First-principles data

Compound; System; Method; Remark; Shortest aluminum bond at the most stable domain-wall position [Å]; AIM charge of Al (Bader partitioning) at its optimal site at the domain wall [e]; Distance from Al to its nearest bonded neighbour in the preferred domain [Å]; Bader charge on Al in the energetically favored domain [e]
Al substituting for Hf at the 180° domain wall on (010) in ferroelectric orthorhombic (Pca2_1) HfO2; with the tetragonal pattern kept and the polar layers in register, charge -1, defect at (0, 0, 0) of the non-polar parent's cell, one defect per 53 Å² of wall; r²SCAN+rVV10; -; 1.89; 2.60; 1.84; 2.59
polar orthorhombic Pca2₁ Hf0.5Zr0.5O2 with Al on an Hf site paired with a vacant O site at the 180° domain wall on (100); with the tetragonal pattern reversed and the polar layers in register, cations ordered in planes that alternate along c, charge +1, defect at (0, 0, 0) and (0.25, -0.25, -0.25) of the non-polar parent's cell, 3-fold O site, one defect per 51 Å² of wall; r²SCAN+rVV10; the defect changes its form as the wall passes; 1.86; 2.59; 1.84; 2.58
Al in place of Zr paired with a vacancy of O at the 180° domain wall on (100) in polar orthorhombic (Pca21) ZrO2; with the tetragonal pattern kept and the polar layers in register, charge +1, defect at (0, 0, 0) and (0.25, -0.25, 0.25) of the non-polar parent's cell, 3-fold O site, one defect per 51 Å² of wall; r²SCAN+rVV10; -; 1.81; 2.59; 1.81; 2.59